{"formula": "V_Ga in the near-interface region of an amorphous Al2O3/amorphous InGa3Zn2O8 heterostructure", "case": "2.2 angstroms inside the InGa3Zn2O8 (amorphous) from interface 1", "xc": "TASK", "remark": "one site in one model; one charge is only metastable; the glass itself may hold the carrier; the same calculation in HSE06 missed its lab check", "thermodynamic transition level ε(+2/+1) relative to the valence band maximum of amorphous InGa3Zn2O8 [eV]": -0.40}
{"formula": "an O vacancy near the interface of amorphous HfO2 on amorphous InGa3Zn2O8", "case": "6.3 Å into the amorphous InGa3Zn2O8 from interface 1", "xc": "TASK", "remark": "one site in one model; a metastable level in HSE06; the glass itself may hold the carrier; a nearby site is lower; a lower state of another sort isn't counted; a lower structure may be missing; the same calculation in HSE06 missed its lab check", "thermodynamic transition level ε(+2/+1) relative to the valence band maximum of amorphous InGa3Zn2O8 [eV]": 1.99}